First-principles data

Task: estimate the HSE result for a 2D sheet of GeO.
Answer: a 2.960 Å, cell length b 4.537 Å and vertical height h between the lowest and highest atoms 2.220 Å

Task: estimate the r²SCAN result for a bromine atom occupying a selenium lattice site (BrSe) in Cs₂NbSeCl₅ [#107] (1 in 4).
Answer: a 7.415 Å, lattice parameter c 10.53 Å, average distance from the impurity site to its closest neighbour 2.622 Å and change in average atomic volume 0.160 %

Q: What does GGA-PBEsol give for Au substituting for Cu in stannite Cu2CdGeSe4 [I-42m] (12.5% Au)?
A: The a is 5.761 Å, the lattice parameter c is 11.07 Å, the average of the 4 shortest interatomic distances from the doping site is 2.548 Å and the change in average atomic volume is 1.530 %.

Task: estimate the r²SCAN result for CaYAl₂Si₂ [#12].
Answer: a 7.211 Å, cell length b 4.154 Å, lattice parameter c 8.506 Å, D_calc 3.117 g cm⁻³, ⟨d_NN⟩ 2.668 Å and average nearest-neighbor distance around Y (CN = 12) 3.175 Å

Q: What does r²SCAN give for Au substituting for Ag (8-fold site) in Ag2CuAsO4 [P1] (1 in 10)?
A: The a is 5.085 Å, the cell length b is 5.045 Å, the lattice parameter c is 5.270 Å and the change in average atomic volume is 0.585 %.

Task: estimate the r²SCAN result for LaIrAuAl₅ [#44].
Answer: a 4.135 Å, cell length b 7.330 Å and lattice parameter c 9.958 Å

Task: estimate the r²SCAN result for a zinc atom occupying a cadmium lattice site (ZnCd) in CdInAsS [#160] (1 in 7).
Answer: a 4.230 Å, lattice parameter c 20.59 Å, average of the 4 shortest interatomic distances from the doping site 2.431 Å and change in average atomic volume -1.608 %

Task: estimate the r²SCAN result for InGa₂Al₂P₅ [#119].
Answer: a 3.921 Å and lattice parameter c 27.84 Å